Simulation summary

Crystal	Space group	Case	Theory	Remark	Result
In3AlN3P	P3m1, trigonal	substitutional Sn on the In site (Sn_{In}) (next to 4 N), 1-in-12 replacement	r2SCAN	-	density of states within about 0.4 eV of the Fermi level 0.098 states/eV per atom
AgFeF4	Cmcm, orthorhombic	-	LDA	not the ground state	largest spin moment on one atom 4.287 μB
Ba2VS4	P21/m, monoclinic	substitutional In on the vanadium site (In_{V}), 1-in-4 replacement	r2SCAN	-	lattice constant a 6.879 Å; lattice constant b 6.799 Å; lattice constant c 8.960 Å; mean distance from the doped site to its 4 nearest neighbours 2.441 Å; change in volume per atom 1.810 %
TiFeCoIn	F-43m, cubic	-	SevenNet-0 (machine-learned potential)	-	volume 14.0 Å³ per atom